With LAK on r2SCAN geometries, we obtain for an O atom (bonded to 2 In and 1 Zn; 2.93 Å from the defect) at interstitial H (charge +1; as a hydroxyl; nearest metals Zn at 2.4 Å, In at 2.6 Å, In at 2.7 Å, Ga at 2.9 Å and In at 3.4 Å) in amorphous InGaZnO4 of low density (5.53 g/cm³) (remark: such values missed their lab check; a learned potential made the glass; includes a lasting rearrangement of the glass; the sign means little, as η is near 1) a ¹⁷O quadrupole coupling C_Q (eQV_zz/h) of 4.05 MHz.